Computed values

Crystal & Symmetry & System & Method & Remark & Result \\
\hline
C40 VSi2(0001) / 4 atomic planes of hcp Ru(0001) / C40 VSi2(0001) junction & - & ordered bottom → top, 1:3:1 lateral supercell, strained ≤2.2%, close-packed directions in parallel & LAK + Landauer transport & the same calculation in r2SCAN missed its lab check on sharp joins of pure metals; an idealized interface & areal resistance 4.97 fΩ m²; mean electron reflection probability 64.5 %; ballistic Landauer conductance per unit area 0.1298 ×10¹⁵ S/m² \\
amorphous indium gallium zinc oxide with an atomic ratio of In:Ga:Zn = 1:3:2 & - & O atom (bonded to 2 In, 1 Ga and 1 Zn at 1.85 to 2.47 Å), quenched sample no. 3, free of defects & r2SCAN with semicore states & such values missed their lab check; a learned potential made the glass & nuclear quadrupole coupling constant C_Q of ¹⁷O 4.71 MHz \\
the gas-phase dissociation Nb(NtBu)Br2⁻ → NbBr2⁻ + NtBu & - & - & ωB97M-V//ωB97X-D3(BJ) & not checked against measurements; a ground state's spin is unsure & dissociation energy D_0 5.50 eV \\
bare Mo(110) slab & - & reaction Mo(NtBu)2(NMe2)2 → Mo(NtBu)(NMe2)2* + NtBu* (Mo(NtBu)2(NMe2)2 = bis(tert-butylimido)bis(dimethylamido)molybdenum) at a full inhibitor layer of acetylacetone (enol) (bound by Hacac → C5H7O2* + ½ H2; 3.3 per nm²), less one molecule per cell,, supercell area 1.54 nm², p$_{gas}$ = 10 Pa & transition-state theory on rev-vdW-DF2//r2SCAN+rVV10 & not checked against measurements; from a constrained structure, not a true saddle; its electronic state is in doubt; the final products' energy is unknown; with estimated vibrations & log10(r$_{net}$ / s⁻¹) per site at 150 °C, competing reactions neglected -54.2; log10(r$_{net}$ / s⁻¹) per site at 250 °C, competing reactions neglected -45.1; log10(r$_{net}$ / s⁻¹) per site at 350 °C, competing reactions neglected -38.9 \\
gas-phase dissociation disilazane → NSi2H6 + H & - & - & r2SCAN-D4//ωB97X-D3(BJ) & not checked against measurements & bond dissociation energy (BDE) at 0 K 4.42 eV \\
bare Cu(111) slab & - & reaction Hf(NO3)4 → HfN4O12* (with its ring open) at a full inhibitor layer of acetic acid (bound by AcOH → C2H3O2* + ½ H2; 6.7 per nm²), slab cell with a surface area of 1.48 nm² & r2SCAN+rVV10 & not checked against measurements; an unconfirmed saddle; the inhibitors move aside, over an unknown barrier & energy of the transition state with respect to the separated reactants 0.04 eV; transition-state energy relative to the adsorbed state 0.67 eV \\
bare W(110) & - & reaction Mo(NtBu)2(NMe2)2 → Mo(NtBu)2(NMe2)* + NMe2* (Mo(NtBu)2(NMe2)2 = bis(tert-butylimido)bis(dimethylamido)molybdenum) at a full inhibitor layer of trimethoxy(propyl)silane (bound by Si(nPr)(OMe)3 → SiC5H13O2* + CH2O* + ½ H2; 2.0 per nm²), 1.48 nm² cell, gas at 10 Pa & transition-state theory on r2SCAN+rVV10 & not checked against measurements; the inhibitors move aside, over an unknown barrier; with estimated vibrations & Arrhenius activation energy at 250 °C, relative to the adsorbed state 3.33 eV; base-10 logarithm of the Arrhenius A factor for reaction from the adsorbed precursor state in s⁻¹ at 250 °C 9.3; log10 of the forward rate constant from the adsorbed state (s⁻¹) at 250 °C -22.8; log10 of the reactive sticking coefficient at 250 °C -35.0 \\
P–Tl pair (neutral atoms, isolated) & - & spin-polarized (unrestricted), lowest state found & scalar-relativistic Hartree-Fock & unlike r2SCAN's & number of spin-up minus spin-down electrons with the atoms 0.25 Å apart 0.00; number of spin-up minus spin-down electrons with the atoms 0.4 Å apart 0.00; number of spin-up minus spin-down electrons with the atoms 0.6 Å apart 2; number of spin-up minus spin-down electrons with the atoms 1.8 Å apart 2 \\
Si(100)(2×1) with 0.5 ML OH and 0.5 ML H paired on each dimer, with OH confined to one side of the row & - & C atom (bonded to H, 2 C and Mg; one of 10 alike) of intact adsorbed MgCp2, 0.85 nm⁻² coverage & r2SCAN ΔSCF on r2SCAN+rVV10 geometries & not checked against measurements & C 1s binding energy shift relative to C bonded to H, 2 C and Mg in gas-phase MgCp2 -1.75 eV; initial-state part of the C 1s shift (relative to C bonded to H, 2 C and Mg in gaseous MgCp2) -0.60 eV; final-state (screening) part of the C 1s shift (relative to C bonded to H, 2 C and Mg in gaseous MgCp2) -1.15 eV \\
NiAl (nickel monoaluminide) & #221 & Zr$_{Al}$ defect, element-rich limits at μ$_{i}$ = μ$_{i}$(pure element) or where a vacancy formation energy reaches zero, other compounds neglected & PBEsol on r2SCAN geometries & not checked against measurements & heat of solution of bulk zirconium at the Ni-rich limit -0.29 eV; heat of solution of bulk zirconium at the Al-rich limit 0.83 eV \\
low-density amorphous InGaZnO$_{4}$ (5.24 g/cm³) & - & O atom (bonded to 1 In, 1 Ga and 2 Zn; 3.99 Å from the defect) at interstitial H (charge -1; as a hydroxyl; nearest metals Zn at 2.7 Å, In at 2.8 Å, Ga at 2.8 Å, In at 3.0 Å and Zn at 3.1 Å) & HSE06 on r2SCAN geometries & such values missed their lab check; a learned potential made the glass; metals trap two of the electrons, and in HSE06 such forms are almost never as stable as charge +1; includes a lasting rearrangement of the glass & nuclear quadrupole coupling constant C_Q of ¹⁷O 1.55 MHz \\
RuH$_{2}$(ads) → RuH(ads) + H(ads) on Al-terminated RuAl(100) & - & - & r2SCAN+rVV10//rev-vdW-DF2 & this method puts whole depositions too far uphill & surface reaction energy ΔE, each adsorbate in its own cell 1.01 eV \\
tantalum-doped In$_{2}$O$_{3}$ (Ia-3) containing 9.5×10²⁰ cm⁻³ of substitutional Ta_In (3.12% of that sublattice) & - & charge-neutral periodic doping, site bonded to 6 oxygen atoms, cell fixed to the undoped r2SCAN lattice, dopant site symmetry 2, no spin-orbit interaction & r2SCAN meta-GGA & the same calculation in HSE06 missed its lab check; another form is close in energy, and other methods may prefer it & calculated ΔE$_{g}$ (undoped host, same electron density, jellium background) -0.042 eV; optical bandgap increase of the undoped host with as many excess electrons in a homogeneous neutralizing background 1.684 eV; conductivity effective mass of the undoped host with an equal electron concentration in jellium 0.462 m0; unscreened ħω_p (undoped host, same electron count, jellium background) 2.39 eV \\
dissociation of adsorbed HCHO into adsorbed CH$_{2}$ and an adsorbed O atom on Si-terminated PtSi(011) (axes b < a < c) & - & - & harmonic transition-state theory on r2SCAN+rVV10//rev-vdW-DF2 & the same calculation in rev-vdW-DF2 missed its lab check on barriers & log₁₀ of the forward rate constant k$_{f}$ (s⁻¹) at 200 °C 2.8; log₁₀ of the forward rate constant k$_{f}$ (s⁻¹) at 300 °C 4.8; log₁₀ of the forward rate constant k$_{f}$ (s⁻¹) at 400 °C 6.1; log10 of the reactive uptake coefficient per gas-surface collision at T = 300 °C 0.0 \\
substrate-free 1L black phosphorus (phosphorene) with one adsorbed Bi atom & - & - & dielectric-dependent range-separated hybrid r2SCAN & - & ground-state charge for electron chemical potential at midgap 0.00 e; maximum stable defect charge q$_{max}$ 1 e; lowest stable charge state -1 e \\
HN(CH$_{3}$)$_{2}$ adsorption on Ni-terminated δ-Ni$_{2}$Si(100), axes ordered b < a < c & - & - & r2SCAN+rVV10//rev-vdW-DF2 & the same calculation in rev-vdW-DF2 missed its lab check on binding energies & harmonic free energy of adsorption at 10 Pa and 200 °C -0.41 eV; harmonic free energy of adsorption at 10 Pa and 300 °C -0.16 eV; harmonic free energy of adsorption at 10 Pa and 400 °C 0.08 eV \\
hydroxyl-covered (111) facet of bixbyite-structured In$_{2}$O$_{3}$ carrying 3.4 bridged OH groups per square nanometer, after taking up 0.6 HF per square nanometer & - & removal of one surface atom as H2O(g), A = 1.78 nm² per surface cell & rev-vdW-DF2//r2SCAN+rVV10 & not checked against measurements; an upper bound & removal energy at the easiest site found, with any ligands taken from the surface 1.29 eV \\
Y$_{2}$O$_{3}$ (bixbyite), (111) surface, no adsorbates & - & ligand transfer O* + SOCl2 → O-SOCl* + Cl*, which hands Cl to a top Y atom (originally bonded to 5 O), A = 1.94 nm² per surface cell & HSE06-D3(BJ)//r2SCAN+rVV10 & not checked against measurements; the ligand ends on another atom & E$_{rxn}$ at the lowest-energy site found, separated reactants → product -4.28 eV \\
alpha-tin monoxide & #129 & tin-site rhenium & DD-RSH-CAM & an unsure finite-size correction; this method missed its lab check on levels & ZPL of the conduction-band-to-defect transition (initial charge state +1) 0.30 eV; relaxation energy for electron capture in charge state +1 0.30 eV; avg. phonon energy (e⁻ capture at q = +1) 46 meV; Huang–Rhys factor (lower bound) for electron capture in the +1 charge state 6.6; classical electron capture barrier ΔE$_{b}$ (initial charge +1) 0.00 eV \\
amorphous HfO$_{2}$ with 6.7 OH/nm² & - & RuO4 adsorbed, slab cell with a surface area of 1.19 nm² & transition-state theory on rev-vdW-DF2//r2SCAN+rVV10 & not checked against measurements; a structure isn't fully relaxed; one patch of a glass that a learned potential made & E$_{a}$(molecular desorption, 250 °C) in the Arrhenius rate law 0.55 eV; lg(k$_{des}$/s⁻¹), molecular desorption, T = 150 °C 9.3; lg(k$_{des}$/s⁻¹), molecular desorption, T = 250 °C 10.6; lg(k$_{des}$/s⁻¹), molecular desorption, T = 350 °C 11.4; lg(k$_{des}$/s⁻¹), molecular desorption, T = 450 °C 12.0 \\
amorphous indium gallium zinc oxide with an atomic ratio of In:Ga:Zn = 2:1:1 & - & O atom (bonded to 3 In and 1 Zn at 2.02 to 2.52 Å), quenched sample no. 2, free of defects & HSE06 on r2SCAN geometries & such values missed their lab check; a learned potential made the glass & nuclear quadrupole coupling constant C_Q of ¹⁷O 3.44 MHz \\
β-silicon nitride & #176 & Pt$_{Si}$ defect, charge 0, atom: Si with 4 N at 1.71 to 1.81 Å, 3.5 Å from the defect & r2SCAN meta-GGA & - & ground-state q$_{Bader}$(Si) 3.07 e; change in Si Bader charge relative to the perfect crystal -0.01 e \\
wet-chemical oxidation of the germanium–silicon bond in Ge(SiH$_{3}$)$_{2}$(OH)–SiH$_{3}$ (SiGe cluster model) by aqueous peracetic acid & - & 3 additional explicit water molecules, 1 M etchant, stepwise oxidation & PBE0-D3(BJ)/SMD//B3LYP-D4 & this method missed its lab check & ΔG(separated reactants → reactant complex) at 25 °C 13.9 kJ mol⁻¹; ΔG of the pre-cleavage intermediate measured from the separated reactants at 25 °C 50.8 kJ mol⁻¹; Gibbs energy of the second transition state relative to the separated reactants (Ge-O forms, Ge-Si breaks and O-O breaks, 25 °C) 59.2 kJ/mol; relative free energy of the product complex (PC) at 25 °C, with the sum of the isolated reactants set to zero -408.2 kJ mol⁻¹ \\
hydroxylated wurtzite ZnO(10$\bar{1}$0) with 3.0 terminal OH, 3.0 bridging OH and 3.0 H$_{2}$O per nm², with Cl$_{2}$ adsorbed & - & molecularly adsorbed at 0.75 per nm² & r2SCAN+rVV10 & - & adsorbate net charge from Bader analysis -0.23 e; adsorption-induced vacuum level shift 0.37 eV \\